Calculated properties

phenacite-type Ge3N4
functional: RPBE+D3
remark: doubtful: it includes the strain energy of another functional's geometry
ΔHf: 0.06 eV atom⁻¹
lab value: Ge3N4 (phase not stated): formation enthalpy = -61.9 kJ/mol (298 K)

rhombohedral Ta3Zr2 (space group No. 166)
functional: DFT (PBEsol)
ΔHf: 0.12 eV atom⁻¹

trigonal ordered In0.5Ga0.5Se (space group No. 164), free-standing 2D crystal, layer number N = 1
functional: DFT (LDA)
remark: doubtful: it includes the strain energy of another functional's geometry
ΔHf: -0.46 eV atom⁻¹

Sn2SiGeO8 (space group Imm2)
functional: DFT (PBEsol)
ΔHf: -1.95 eV atom⁻¹

tetragonal PbHfBa2O6 (space group No. 123)
functional: DFT (PBEsol)
ΔHf: -2.64 eV atom⁻¹

monoclinic SnHfS4 (space group No. 12), free-standing 2D crystal, layer number N = 1
functional: PET-MAD-S 1.6 (machine-learned potential)
remark: doubtful: it includes the strain energy of another functional's geometry
ΔHf: -1.12 eV atom⁻¹

Ba4HfSnPb2O12 (space group I4/mmm)
functional: DFT (PBEsol)
ΔHf: -2.33 eV atom⁻¹

Ta3W3C5 (space group Cm)
functional: DFT (LDA)
remark: doubtful: it includes the strain energy of another functional's geometry
ΔHf: -0.30 eV atom⁻¹